Computed values

wurtzite copper iodide; DFT-PBE; ΔH$_{f}$: -0.25 eV atom⁻¹; vs experiment: CuI (marshite, F-43m): formation enthalpy = -67.8 kJ/mol (298 K)